RuCoNiGe₆ (C2)
functional: DFT-PBEsol
lattice parameter a: 6.974 Å
unit cell dimension b: 12.14 Å
unit-cell edge length c: 4.005 Å
crystallographic density D_x: 7.829 g/cm^3
average nearest-neighbour interatomic distance: 2.437 Å

ZrSeTe (P3m1)
functional: PBE+D3(BJ)
mean density of states in a window of roughly ±0.2 eV centred on E_F: 0.256 states/eV per atom
mean Fermi velocity ⟨v_F⟩: 4.225 10⁵ m/s

MgSn₂O₃, nanosheet, uniaxially strained by +1% along a shortest lattice vector
functional: DFT-r2SCAN
conduction band minimum below the vacuum level: 2.47 eV

cubic CsPbBr₃ (Pm3̄m)
functional: DFT-PBEsol
remark: without LO-TO splitting
highest optical phonon frequency at Γ: 103 cm⁻¹

Sn₃PtTe₈ (P3̄m1)
functional: rVV10
bulk modulus B: 47 GPa

Mg2Mn3AlTe8 (R-3m)
functional: SevenNet-0 (machine-learned potential)
G_VRH: 4.55 GPa
E_Hill: 13.08 GPa
second-order elastic constant C11: 43.92 GPa
second-order elastic constant C12: 32.08 GPa
second-order elastic constant C13: 27.84 GPa
second-order elastic constant C33: 49.74 GPa

Sn3Ge5 (Pm), at 1 GPa
functional: DFT-r2SCAN
mean density of states in a window of roughly ±0.4 eV centred on E_F: 0.050 states/eV per atom

MnFe2Ni9 (P-3m1)
functional: MEAM (force field)
bulk modulus B: 182 GPa

WIr₃O₈ (Cmmm)
functional: MACE-MPA-0 (machine-learned potential)
G_VRH: 74.93 GPa
E_Hill: 204.2 GPa

NbN (P6₃/mmc), fixed MoN cell
functional: DFT-PBEsol
mean density of states in a window of roughly ±0.2 eV centred on E_F: 0.281 states/eV per atom
mean Fermi velocity ⟨v_F⟩: 4.852 10⁵ m/s

YAl₅N₆ (R32), fixed ScAl₅N₆ cell
functional: PBE0
computed E_gap: 4.51 eV

ZrGe2SiO8 (C2/m)
functional: DFT-r2SCAN
remark: doubtful: it includes the strain energy of another functional's geometry
formation energy from the elements: -2.45 eV/atom

CsH₂AsO₄ (P2₁/m), +1% strain along the [100] axis, no transverse cell relaxation
functional: DFT-PBE
average nearest-neighbour interatomic distance: 1.519 Å
shortest Cs nearest-neighbour distance: 3.199 Å
distance from cesium to the furthest atom in its first coordination sphere: 3.758 Å

ScAu2 (I4/mmm), on the lattice of ScCu2
functional: LAK
computed E_gap: 0.00 eV

Au2Ni2Pd2InGe (P3m1)
functional: LAK
remark: doubtful
mean density of states in a window of roughly ±0.4 eV centred on E_F: 0.686 states/eV per atom

Ge2BiSb3Te8 (Cm), -1.5% uniaxial strain along [010]
functional: DFT-PBEsol
cell volume per atom: 29.2 Å3/atom